Simulation summary

Calculations on Co substituting for Ag in RbKAg2Te2 in P-3m1 (1 in 8) with AM05 yield a net spin moment of the cell of 2 μB and a largest spin moment on one atom of 1.769 μB.
With PBEsol, we obtain for a neutral interstitial H atom (H_i) in Cs2TiP2 in Ibam (simulation box of 30 atoms) a net spin moment of the cell of 1 μB and a largest spin moment on one atom of 0.341 μB.
Calculations on a neutral vacant Ge site (Va_Ge) (site 1 of 2) in Al2Ge2O7 in P2_1/m (simulation box of 44 atoms) with PBEsol yield a net spin moment of the cell of 0.000 μB and a largest spin moment on one atom of 0.658 μB.
With r²SCAN+rVV10, we obtain for a Ge atom occupying an In lattice site (Ge_In) (next to 3 As and 1 Sb) in In2Al6AsSb7 in P3m1 (site fraction 1/6) (remark: doubtful) a net spin moment of the cell of 0.249 μB and a largest spin moment on one atom of 0.028 μB.
With HISS, we obtain for a vanadium atom occupying a Zr lattice site in a sheet of zirconium disulfide (ZrS2) (V doping level: 11.1%) a net spin moment of the cell of 1 μB and a largest spin moment on one atom of 1.082 μB.
With r2SCAN, we obtain for Mn substituting for Sc (site 2 of 2) in Ba3Sc4O9 in R-3m (1 in 12) a net spin moment of the cell of 4 μB and a largest spin moment on one atom of 3.437 μB.
With WC, we obtain for a Sb atom occupying a vanadium lattice site (Sb_V) in VWMoMn in F-43m (site fraction 1/8) (remark: doubtful: the moment doesn't fit the electron count, so bands are partly filled on this k-mesh) a net spin moment of the cell of 2.155 μB and a largest spin moment on one atom of 0.694 μB.
With TPSSh, we obtain for a neutral In interstitial in InAl5As6 in R3 (24-atom cell) (remark: doubtful) a net spin moment of the cell of 0.249 μB and a largest spin moment on one atom of 0.012 μB.
With r²SCAN+D4, we obtain for a neutral Mg vacancy (site 2 of 3) in Mg6CdZnS8 in P4/mmm (32-atom cell) (remark: doubtful: the moment doesn't fit the electron count, so bands are partly filled on this k-mesh) a net spin moment of the cell of 1.629 μB and a largest spin moment on one atom of 0.169 μB.
With PBEsol, we obtain for As substituting for O in LaGaOS2 in Pbcm (1 in 8) a net spin moment of the cell of 1 μB and a largest spin moment on one atom of 0.247 μB.
With PBEsol, we obtain for a Pt atom occupying a Cu lattice site (Pt_Cu) in wurtz-stannite MgCu2SiS4 (Pt doping level: 12.5%) a net spin moment of the cell of 1 μB and a largest spin moment on one atom of 0.269 μB.
With PBEsol0, we obtain for an I atom occupying a S lattice site (I_S) (site 2 of 3) in Sb4S3SeTe2 in R3m (I doping level: 16.7%) (remark: doubtful) a net spin moment of the cell of 1 μB.
With rVV10, we obtain for P substituting for S (site 2 of 3) in Ge2S3Se in Cm (8.33% P) a net spin moment of the cell of 1 μB and a largest spin moment on one atom of 0.399 μB.
Calculations on a neutral vacant Cd site (Va_Cd) (site 2 of 2) in CdZnS2 in Cm (simulation box of 32 atoms) with r²SCAN+rVV10 (remark: doubtful: the moment doesn't fit the electron count, so bands are partly filled on this k-mesh) yield a net spin moment of the cell of 1.74 μB and a largest spin moment on one atom of 0.244 μB.
With r²SCAN+rVV10, we obtain for Rh substituting for Ni in Ni2SiO4 in Fd-3m (1 in 16) (remark: doubtful: the run may have ended in a false, metastable or unconverged electronic or spin state) a net spin moment of the cell of 31 μB.
Calculations on an Al atom occupying a Co lattice site (Al_Co) in B2 ScCo (site fraction 1/16) with PBEsol+SOC (remark: doubtful: the moment doesn't fit the electron count, so bands are partly filled on this k-mesh) yield a net spin moment of the cell of 2.543 μB, a largest spin moment on one atom of 0.561 μB and a largest orbital moment on one atom, in size of 0.030 μB.